Simulation summary

Formula; Space group; System; Theory; Remark; Result
Sc2GaN3(10-10) surface; P-3m1; 5.5 Å film; PW91; -; valence band maximum below the vacuum level 5.21 eV
HfMoN2; P-6m2; neutral N vacancy (next to 3 Hf and 2 Mo), 32-atom cell; LDA; -; density of states N(E) averaged over approximately E_F ± 0.4 eV 0.432 states/eV per atom
Ga2O3; P-1; neutral O vacancy (site 3 of 3), 30-atom cell, Ga-rich; MACE-MPA-0+D3(BJ) (machine-learned potential); -; defect formation enthalpy ΔH_f 1.42 eV
YAlO3; R32; neutral interstitial Y, 40-atom cell; r2SCAN; -; net μ_spin per cell 1 μ_B
MoS2; -; two-dimensional crystal; PBE; -; EA 4.14 eV
fluorite-type PtSn2(111) surface; -; 3.7 Å film; WC; -; E_surf 0.82 J m-2
MgAu2PbSn2(11-20) surface; R3m; 4.6 Å film; r2SCAN; doubtful: it includes the strain energy of another functional's geometry; E_surf 0.60 J m-2
BC2N; Pmm2; neutral C-on-B antisite, 32-atom cell; PBEsol; -; "average nearest-neighbor outward relaxation at the defect site -0.050 Å; largest displacement magnitude among host-lattice atoms 0.059 Å"
CoAl(10-10) surface; R-3m; 5.4 Å film; PET-OMat-S (machine-learned potential); -; E_surf 1.72 J m-2
VWCN(11-20) surface; R3m; 4.5 Å film; PBEsol; -; density of states N(E) averaged over approximately E_F ± 0.2 eV 0.558 states/eV per atom
ZrIr3; -; film, in (111) orientation,, about 9 Å thick, with Al for the outermost Ir; PBE; -; density of states N(E) averaged over approximately E_F ± 0.2 eV 0.534 states/eV per atom
FeC2N2Te2; C2/m; two-dimensional crystal, 2 layers; GLLB-SC; doubtful; directional harmonic mean hole mass ⟨1/m_h*⟩⁻¹ 0.927 m_e